According to r²SCAN, a neutral Sc vacancy (V(Sc)) in rhombohedral Al3MoSc2 (R-3m, #166) (24-atom cell, from the pure elements) has a formation enthalpy of 3.26 eV.

According to DFT-LDA, rhombohedral BiSc2S (R-3m, #166) has a near-Fermi-level density of states (DOS, window half-width ≈ 0.2 eV) of 0.548 states/eV per atom and a Fermi velocity averaged over the Fermi surface of 4.202 10⁵ m/s.

At the PBEsol+D3 level, trigonal ordered K0.5Na0.5CdSb(11-20) (P-3m1, #164) (7.2 Å film) shows an E_vac − E_VBM of 3.97 eV.

According to HSE, a (100) film of CaRuP (about 12 Å thick (on the ordered crystal's own axes), with Mg for the outermost Ca) has a calculated band gap of 0.00 eV.